Calculated properties

At the r²SCAN+rVV10 level, HfPtS₈Sn₂ (space group P3m1, trigonal) shows an onset of strong absorption (10 per μm) of 2.014 eV, a reflectance at 589 nm of 34.34 %, a refractive index at 589 nm of 3.715, an extinction coefficient at 589 nm of 0.631, a refractive index at 193 nm of 2.426 and an extinction coefficient at 193 nm of 1.697.